First-principles data

- Sn4C2AsSe (P-6m2): GAM electronic density of states near the Fermi level (within about 0.2 eV) 0.265 states/eV per atom
- molybdenum chromium boride (MoCr3B4) (Pm, #6): PET-OMat-S (machine-learned potential) polycrystalline shear modulus in the Voigt-Reuss-Hill approximation 174.4 GPa, Hill-averaged Young's modulus 432.6 GPa, polycrystalline Poisson's ratio ν (Hill average) 0.240, longitudinal wave velocity of the polycrystalline aggregate 8.623 km s⁻¹, transverse acoustic velocity vT in polycrystalline form 5.041 km s⁻¹, Debye characteristic temperature from elastic data 802.2 K